DFT results

We ran rev-vdW-DF2 on 1T'-molybdenum ditelluride and found that its D(E) averaged from about 0.4 eV below to about 0.4 eV above E$_F$ is 0.367 states/eV per atom.
When the (110) rutile tungsten dioxide surface (No. 136) (7.0 Å thick) is calculated with DFT (PBEsol), the average nearest-neighbor distance ⟨d$_{NN}$⟩ is 1.938 angstrom, the film thickness (nucleus to nucleus) is 6.941 angstrom and the closest atom–atom distance is 1.850 angstrom.
We ran DFT (PBE) on a slab model of the (110) surface of indium arsenide (thickness: approx. 13 Å) and found that its conduction band minimum below the vacuum level is 4.36 eV.
When a phosphorus dopant on a molybdenum site in MoSiC$_2$ (No. 115) (substitution level 1/8) is calculated with DFT (PBEsol) (remark: doubtful: it includes the strain energy of another functional's geometry), the substitutional energy is -0.96 eV.
We ran PBE+D3(BJ) on ordered In$_{0.5}$Ga$_{0.5}$S (No. 160) and found that its average electron effective mass is 0.16 m_0.
When the (110) tetragonal zircon bismuth vanadate surface (7.7 Å thick) is calculated with HSEsol, the theoretical E$_g$ is 3.33 eV.
We ran DFT (PBEsol) on Ba$_3$SrSn$_4$O$_{12}$ (No. 229) and found that its enthalpy of formation is -2.31 eV atom⁻¹.
When the (11$\bar{2}$0) α-germanium telluride surface (No. 160) (16.6 Å thick) is calculated with PET-OMAD-S (machine-learned potential), the surface energy per unit area is 0.36 J/m^2.